Computed values

Ti6C3N2H (C2/m)
functional: r2SCAN
ρ_calc: 4.94 g/cm³
formation energy ΔEcp relative to the most competing phases: -10 meV atom⁻¹
cohesive energy of the solid: 6.55 eV per atom
total density of states (TDOS) at EF: 0.33 per eV per atom

CaSmAlO4 (I4mm)
functional: r2SCAN
ρ_calc: 5.81 g/cm³
formation energy ΔEcp relative to the most competing phases: 7 meV atom⁻¹

La3SbO7 (Cmcm)
functional: r2SCAN
ρ_calc: 6.53 g/cm³
formation energy ΔEcp relative to the most competing phases: -77 meV atom⁻¹
cohesive energy of the solid: 6.27 eV per atom

Cu3In2GaSe6 (C2)
functional: r2SCAN+rVV10
ρ_calc: 5.73 g/cm³
formation energy ΔEcp relative to the most competing phases: 4 meV atom⁻¹
cohesive energy of the solid: 3.62 eV per atom

V5Se8 (C2/m)
functional: revTPSS
ρ_calc: 6.06 g/cm³
total density of states (TDOS) at EF: 0.42 per eV per atom

Zr5CrSb2 (I4/mcm)
functional: PBEsol
ρ_calc: 7.54 g/cm³
formation energy ΔEcp relative to the most competing phases: 30 meV atom⁻¹
total density of states (TDOS) at EF: 0.85 per eV per atom

TlNbOI4 (C2)
functional: r2SCAN+rVV10
ρ_calc: 6.03 g/cm³
formation energy ΔEcp relative to the most competing phases: -8 meV atom⁻¹
cohesive energy of the solid: 3.62 eV per atom

SrZnOSe (P6_3mc)
functional: r2SCAN+rVV10
ρ_calc: 5.06 g/cm³
formation energy ΔEcp relative to the most competing phases: 3 meV atom⁻¹
cohesive energy of the solid: 4.32 eV per atom

K6Si2O7 (P2_1/c)
functional: r2SCAN+rVV10
ρ_calc: 2.68 g/cm³
formation energy ΔEcp relative to the most competing phases: -26 meV atom⁻¹
cohesive energy of the solid: 4.75 eV per atom

TiTa6W5 (Immm)
functional: r2SCAN
ρ_calc: 16.84 g/cm³
formation energy ΔEcp relative to the most competing phases: 13 meV atom⁻¹
cohesive energy of the solid: 7.74 eV per atom
total density of states (TDOS) at EF: 0.80 per eV per atom

xenotime yttrium(III) phosphate (I4_1/amd)
functional: r2SCAN+rVV10
ρ_calc: 4.29 g/cm³
formation energy ΔEcp relative to the most competing phases: -211 meV atom⁻¹
cohesive energy of the solid: 6.57 eV per atom
expt.: density = 4.277 g/cm³ (xenotime, X-ray density)

MgCoNi (Cmcm)
functional: r2SCAN
ρ_calc: 6.00 g/cm³
formation energy ΔEcp relative to the most competing phases: 34 meV atom⁻¹
cohesive energy of the solid: 3.76 eV per atom
total density of states (TDOS) at EF: 0.60 per eV per atom

Gd2Ru2In (P4/mbm)
functional: r2SCAN
ρ_calc: 9.73 g/cm³
formation energy ΔEcp relative to the most competing phases: 60 meV atom⁻¹
cohesive energy of the solid: 4.95 eV per atom
total density of states (TDOS) at EF: 0.61 per eV per atom

MnSn2O6 (P42/mnm)
functional: r2SCAN+U
ρ_calc: 6.43 g/cm³
formation energy ΔEcp relative to the most competing phases: 40 meV atom⁻¹

AgS2 (Pa-3)
functional: r2SCAN+rVV10
ρ_calc: 4.89 g/cm³
formation energy ΔEcp relative to the most competing phases: -41 meV atom⁻¹
cohesive energy of the solid: 3.18 eV per atom
total density of states (TDOS) at EF: 0.44 per eV per atom

In31WTe16S32 (Cm)
functional: r2SCAN+rVV10
ρ_calc: 4.60 g/cm³
formation energy ΔEcp relative to the most competing phases: 82 meV atom⁻¹
cohesive energy of the solid: 3.44 eV per atom

Mg3MoO6 (R-3)
functional: r2SCAN
ρ_calc: 4.08 g/cm³
cohesive energy of the solid: 5.40 eV per atom

zinc monoarsenide (ZnAs) (Pbca)
functional: r2SCAN
ρ_calc: 6.00 g/cm³
formation energy ΔEcp relative to the most competing phases: 23 meV atom⁻¹
cohesive energy of the solid: 2.37 eV per atom

Y2Ni5B4 (C2/m)
functional: r2SCAN
ρ_calc: 6.59 g/cm³
formation energy ΔEcp relative to the most competing phases: 28 meV atom⁻¹
cohesive energy of the solid: 5.65 eV per atom
total density of states (TDOS) at EF: 0.45 per eV per atom

LaNd2Co (Pnma)
functional: r2SCAN
ρ_calc: 6.96 g/cm³
formation energy ΔEcp relative to the most competing phases: 20 meV atom⁻¹
total density of states (TDOS) at EF: 0.79 per eV per atom

CuGeAsSe (Pca2_1)
functional: r2SCAN+rVV10
ρ_calc: 5.61 g/cm³
formation energy ΔEcp relative to the most competing phases: 7 meV atom⁻¹
cohesive energy of the solid: 3.66 eV per atom

TaZnAl (Amm2)
functional: r2SCAN
ρ_calc: 10.12 g/cm³
formation energy ΔEcp relative to the most competing phases: 16 meV atom⁻¹
cohesive energy of the solid: 4.66 eV per atom
total density of states (TDOS) at EF: 0.18 per eV per atom

CoBe3 (Immm)
functional: r2SCAN
ρ_calc: 4.40 g/cm³
formation energy ΔEcp relative to the most competing phases: -43 meV atom⁻¹
cohesive energy of the solid: 4.26 eV per atom
total density of states (TDOS) at EF: 0.17 per eV per atom

Ti2VIn (Cmcm)
functional: r2SCAN+rVV10
ρ_calc: 6.23 g/cm³
formation energy ΔEcp relative to the most competing phases: 24 meV atom⁻¹
cohesive energy of the solid: 4.53 eV per atom
total density of states (TDOS) at EF: 0.34 per eV per atom

Ti4MoCo3 (P4/mmm)
functional: r2SCAN
ρ_calc: 6.90 g/cm³
formation energy ΔEcp relative to the most competing phases: 30 meV atom⁻¹
cohesive energy of the solid: 5.12 eV per atom
total density of states (TDOS) at EF: 0.66 per eV per atom

ThAsS (P4/nmm)
functional: r2SCAN+rVV10
ρ_calc: 8.41 g/cm³
formation energy ΔEcp relative to the most competing phases: 19 meV atom⁻¹
cohesive energy of the solid: 5.95 eV per atom
total density of states (TDOS) at EF: 0.33 per eV per atom

TaNbSe (P4/nmm)
functional: rev-vdW-DF2
ρ_calc: 10.41 g/cm³
formation energy ΔEcp relative to the most competing phases: -6 meV atom⁻¹
total density of states (TDOS) at EF: 0.57 per eV per atom

Ti4N (Pmna)
functional: r2SCAN
ρ_calc: 4.69 g/cm³
formation energy ΔEcp relative to the most competing phases: 25 meV atom⁻¹
cohesive energy of the solid: 5.55 eV per atom
total density of states (TDOS) at EF: 0.59 per eV per atom

FeTi4S8 (C2/m)
functional: r2SCAN
ρ_calc: 3.57 g/cm³
formation energy ΔEcp relative to the most competing phases: -4 meV atom⁻¹
cohesive energy of the solid: 5.04 eV per atom
total density of states (TDOS) at EF: 0.44 per eV per atom

FeGe8As7Te20 (Cm)
functional: r2SCAN+rVV10
ρ_calc: 6.34 g/cm³
cohesive energy of the solid: 3.02 eV per atom

Ba2CoWO6 (Fm-3m)
functional: r2SCAN
ρ_calc: 7.66 g/cm³
formation energy ΔEcp relative to the most competing phases: -20 meV atom⁻¹
cohesive energy of the solid: 6.00 eV per atom

Pd16N (Im-3m), no spin
functional: r2SCAN
ρ_calc: 11.51 g/cm³
cohesive energy of the solid: 4.06 eV per atom
total density of states (TDOS) at EF: 1.513 per eV per atom